{"formula": "Cd3Zn2Se3STe", "sg": "Cm", "case": "+1% uniaxial strain parallel to [010]", "xc": "rev-vdW-DF2", "energy relative to the unstrained cell [meV/atom]": 0.422, "uniaxial stress, positive in tension [GPa]": 0.472}
{"formula": "strontium calcium sulfide (SrCaS2)", "sg": "P4/mmm", "case": "-1.5% (001) biaxial strain", "xc": "r²SCAN", "energy relative to the unstrained cell [meV/atom]": 5.666, "mean in-plane stress, positive in tension [GPa]": -2.347}
{"formula": "CuPt-ordered GaAlAs2", "case": "-1.5% (0001) biaxial strain", "xc": "GFN1-xTB (tight binding)", "energy relative to the unstrained cell [meV/atom]": 4.241, "mean in-plane stress, positive in tension [GPa]": -2.021}
{"formula": "CdZn5SSe5", "sg": "Cm", "case": "+1.2% shear strain between [001] and [010]", "xc": "PET-OMAD-S (machine-learned potential)", "energy relative to the unstrained cell [meV/atom]": 0.244, "shear stress [GPa]": 0.278}
{"formula": "half-Heusler ZrRhSb", "case": "+1% (110) biaxial strain", "xc": "PBEsol", "energy relative to the unstrained cell [meV/atom]": 2.990, "mean in-plane stress, positive in tension [GPa]": 2.466}
{"formula": "magnesium cadmium oxide (Mg3CdO4)", "sg": "Pmmm", "case": "+0.75% uniaxial strain parallel to [100]", "xc": "PBEsol", "energy relative to the unstrained cell [meV/atom]": 0.437, "uniaxial stress, positive in tension [GPa]": 1.783}
{"formula": "wurtzite AlN", "case": "-0.5% uniaxial strain parallel to [0001]", "xc": "MEAM (force field)", "energy relative to the unstrained cell [meV/atom]": 0.191, "uniaxial stress, positive in tension [GPa]": -1.176}
{"formula": "InGeS3", "sg": "C2/m", "case": "-3% (001) biaxial strain", "xc": "r2SCAN+D3(BJ)", "energy relative to the unstrained cell [meV/atom]": 10.32, "mean in-plane stress, positive in tension [GPa]": -2.404}
{"formula": "aluminum oxide (Al2O3)", "sg": "R3m", "case": "+2.4% equibiaxial strain in (10-10), other strain components zero", "xc": "PET-MAD-S 1.6+D3(BJ) (machine-learned potential)", "energy relative to the unstrained cell [meV/atom]": 15.35, "mean in-plane stress, positive in tension [GPa]": 10.86}
{"formula": "MgCd3SeTe3", "sg": "P3m1", "case": "+1.5% uniaxial strain along [11-20], other dimensions held", "xc": "PET-MAD-S 1.6 (machine-learned potential)", "energy relative to the unstrained cell [meV/atom]": 1.260, "uniaxial stress, positive in tension [GPa]": 0.819}
{"formula": "barium zinc fluoride (Ba2ZnF6)", "sg": "P-3m1", "case": "+0.75% uniaxial strain parallel to [0001]", "xc": "PBEsol", "energy relative to the unstrained cell [meV/atom]": 0.201, "uniaxial stress, positive in tension [GPa]": 0.601}
{"formula": "zinc-blende BeS", "sg": "F-43m", "case": "+1% biaxial strain in the (111) plane", "xc": "PBEsol", "energy relative to the unstrained cell [meV/atom]": 1.773, "mean in-plane stress, positive in tension [GPa]": 2.250}
{"formula": "Cs2SeI4", "sg": "I4/mmm", "case": "+1.5% biaxial strain in the (001) plane", "xc": "r2SCAN+D4", "energy relative to the unstrained cell [meV/atom]": 0.940, "mean in-plane stress, positive in tension [GPa]": 0.191}
{"formula": "ErFe2Si2", "sg": "I4/mmm", "case": "+2% biaxial strain in the (001) plane, other dimensions held", "xc": "SevenNet-l3i5 (machine-learned potential)", "energy relative to the unstrained cell [meV/atom]": 12.53, "mean in-plane stress, positive in tension [GPa]": 6.594}
{"formula": "HgZn2CdSSe3", "sg": "Cm", "case": "+0.75% (001) biaxial strain", "xc": "BEEF-vdW", "energy relative to the unstrained cell [meV/atom]": 0.503, "mean in-plane stress, positive in tension [GPa]": 0.485}
{"formula": "orthorhombic tridymite (SiO2)", "sg": "C2221", "case": "ε = -3% along [001], all other strain components zero", "xc": "non-SCC DFTB (tight binding)", "energy relative to the unstrained cell [meV/atom]": 2.412, "uniaxial stress, positive in tension [GPa]": -1.949}
{"formula": "NbWSiC3", "sg": "P3m1", "case": "+0.8% (10-10) biaxial strain", "xc": "PET-OMat-S (machine-learned potential)", "energy relative to the unstrained cell [meV/atom]": 1.538, "mean in-plane stress, positive in tension [GPa]": 2.672}
{"formula": "hcp Mg", "case": "-3.6% uniaxial strain parallel to [11-20]", "xc": "WC", "remark": "doubtful", "energy relative to the unstrained cell [meV/atom]": 5.160}
{"formula": "CuS", "sg": "P63mc", "case": "+2.4% biaxial strain in the (0001) plane, other dimensions held", "xc": "PET-OMat-S (machine-learned potential)", "energy relative to the unstrained cell [meV/atom]": 11.04, "mean in-plane stress, positive in tension [GPa]": 3.957}
{"formula": "Mg3N2", "sg": "P63/mmc", "case": "-0.75% biaxial strain in the (0001) plane", "xc": "LDA", "energy relative to the unstrained cell [meV/atom]": 1.490, "mean in-plane stress, positive in tension [GPa]": -2.373}
{"formula": "LiCuGa2Se2S2", "sg": "C2", "case": "-1.2% (010) biaxial strain", "xc": "PBEsol", "energy relative to the unstrained cell [meV/atom]": 1.341, "mean in-plane stress, positive in tension [GPa]": -0.893}
{"formula": "w-BN", "sg": "P63mc", "case": "+1% biaxial strain in the (11-20) plane, other dimensions held", "xc": "PBEsol", "energy relative to the unstrained cell [meV/atom]": 3.602, "mean in-plane stress, positive in tension [GPa]": 10.17}
{"formula": "zinc-blende GaAs", "sg": "F-43m", "case": "[001], [110] shear strain component = +2.25%", "xc": "r2SCAN+SOC", "energy relative to the unstrained cell [meV/atom]": 2.167, "shear stress [GPa]": 1.357}
{"formula": "cesium rubidium silver antimonide (CsRbAgSb)", "sg": "Ama2", "case": "+1.5% (001) biaxial strain", "xc": "PET-OMAD-S (machine-learned potential)", "energy relative to the unstrained cell [meV/atom]": 2.042, "mean in-plane stress, positive in tension [GPa]": 0.537}